monoclinic VZnP₂S₆ (space group C2) | r2SCAN+rVV10 | net magnetic moment 0.00 μB/atom
Sr2O(CN2) (space group Ibam) | r2SCAN | net magnetic moment 0.00 μB/atom